Calculated properties

| Crystal | Space group | System | Functional | Result |
|---|---|---|---|---|
| Sr₃TaGa₂O₉ | P3̄m1 | gallium-site silicon, 1 of 4 replaced | SCAN+rVV10 | N(E) within ~0.4 eV of EF 0.315 states/eV per atom |
| La₂Ir₃PdAl₄ | P4̄m2 | palladium-site cadmium, 1 of 4 replaced | TM | N(E) within ~0.4 eV of EF 0.678 states/eV per atom |
| L21 TaCo₂Al | - | tantalum-site rhenium, 1 of 8 replaced | HSE06 | N(E) within ~0.4 eV of EF 0.139 states/eV per atom; spin polarisation in the vicinity of the Fermi level 85.82 %; total magnetization of the cell 18 μB; largest on-site spin moment 1.464 μB |
| Sr₃Ir₂Ga₄ | C2/m | - | HISS | N(E) within ~0.4 eV of EF 0.460 states/eV per atom |